DFT results

1. HfZrBr8 (C2): r2SCAN+rVV10 magnetization M 0.00 Bohr magnetons per atom